DFT results

According to r²SCAN, melonite (nickel ditelluride) has a dissimilarity of the filled nickel d states to those of copper of 0.44 eV.